## melt-quenched amorphous Fe₆₇Nb₂₀B₁₃
DFT (r2SCAN) results
remark: a learned potential made the glass
density: 7.790 g/cm³
mean coordination: 12.3
mean bond length: 2.596 Å
formation energy: 0.0657 eV/atom